First-principles data

Formula & System & Functional & Remark & Result \\
\hline
clean (111) surface of copper & MoO2Cl2 adsorbed on a full inhibitor layer of butanethiol (bound by BuSH → C4H9S* + ½ H2; 6.1 per nm²), less one molecule per cell,, 1.48 nm² periodic slab model & transition-state theory on rev-vdW-DF2//r2SCAN+rVV10 & not checked against measurements; the inhibitors move aside, over an unknown barrier; with estimated vibrations & activation energy for molecular desorption from the Arrhenius equation at 400 °C 0.66 eV; log10(k$_{des}$/s⁻¹) for molecular desorption at 250 °C 10.3; log10(k$_{des}$/s⁻¹) for molecular desorption at 400 °C 11.7; log10(k$_{des}$/s⁻¹) for molecular desorption at 550 °C 12.6 \\
clean Si(001)-2×1, with one As atom just under the site & reaction GeH4(g) → GeH3* + H* (dissociative adsorption) at the two atoms of one dimer (bare Si and bare Si), 2.36 nm² cell & RPBE//r2SCAN+rVV10 & not checked against measurements & energy of adsorption before reaction, with negative values for bound states 0.14 eV; reaction energy with the separated reactants as the zero of energy, to the product -1.60 eV \\
gaseous C2H3F & name: fluoroethylene & ωB97M-V without VV10//ωB97X-D3(BJ) & - & μ 1.41 D; rotationally averaged electronic polarisability in the static limit 4.18 Å³ \\
hydroxylated monoclinic HfO2(001), with 7.6 bridging OH per nm² & surface Hf atom (bonded to 6 O, and to O of the adsorbate; 1.1 Å below the adsorbate-free surface's top heavy atom) beside reacted acetic acid (split into C2H3O2 (on Hf) and H (on O)), coverage 0.95 per nm² & HSE06 ΔSCF on r2SCAN+rVV10 geometries & its lab check passed, but had no case like this; other products may be lower; less sure for a transition metal in a compound & ΔE$_B$(Hf 4f7/2) relative to the substrate line 0.40 eV \\
pair of neutral Co and Ba atoms in vacuum & lowest electronic state found, relative to the separated-atom limit & scalar-relativistic MP2 & not checked against measurements; less sure, as one determinant describes the pair poorly & V(r = 2 Å) 1.427 eV \\
CH$_2$CO* → CHCO* + H* on W(110) & - & rev-vdW-DF2 & this method missed its lab check & E$_a$ from the adsorbed reactant 0.51 eV; transition-state energy referenced to the vapour-phase reactant -2.48 eV \\
reaction [Ti(OH)$_4$(H$_2$O)$_2$] + C$_4$H$_6$O$_5$ ⇌ [Ti(C$_4$H$_3$O$_5$)(OH)(H$_2$O)$_2$] + 3 H$_2$O in aqueous solution & ligand, in any protonation state: L-malate & r2SCAN-D4/SMD//B3LYP-D4 with no outer waters & not checked against measurements, and ωB97M-V/SMD's mean absolute error on binding constants is 8.1 log units & base-10 logarithm of the equilibrium constant at 25 °C 11.0 \\
low-density a-InGaZnO$_4$ (ρ = 5.24 g/cm³) & O atom (neighbours Ga at 1.81 Å (which has 3 O), Ga at 1.94 Å (5 O), In at 2.11 Å (5 O); 4.58 Å from the defect) at an O vacancy holding one H (charge 0; as H on metal; the missing O was bonded to 1 In and 2 Zn; nearest metals Zn at 1.9 Å, In at 2.4 Å, Zn at 2.9 Å, Ga at 3.1 Å and Ga at 3.4 Å) & r2SCAN & a learned potential made the glass; the structure isn't a minimum in HSE06; this form is never the stable one in HSE06 & spin-up minus spin-down s-electron count in the atomic PAW sphere 0.003 electrons; p-orbital spin population in the atom's PAW sphere 0.056 electrons \\